We ran r2SCAN+rVV10 on In2SSb (210) (space group P4/mmm) and found that its surface energy is 0.47 J/m². When HfN2Zn (010) (space group Pna2_1) is calculated with r2SCAN+rVV10, the surface energy is 2.01 J/m².